## NbWPtCu (Pmm2)
DFT (PBEsol) results
volume: 14.8 Å³ per atom

## MnZn2PN4 (Amm2, #38)
MACE-MPA-0 (machine-learned potential) results
volume: 11.1 Å³ per atom